optB86b-vdW on r2SCAN geometries run on Ti (space group #194), Mn dissolved (remark: the same calculation in r2SCAN missed its lab check) finished: equilibrium Ea for interstitial diffusion, from the ground-state site = 0.96 eV
rev-vdW-DF2 run on OH adsorbed on Mo(110) precovered with 6.2 Br per nm², 1.12 nm² cell (remark: this method missed its lab check on clean surfaces) finished: ΔEf [H2O(g)/H2(g) reference] = -1.18 eV, change in E_ads with respect to the pristine surface (positive = less strongly bound) = 0.23 eV